First-principles data

tetragonal Cu2CdGe3S8 (P-4) by r2SCAN => ΔHf -0.4 eV/atom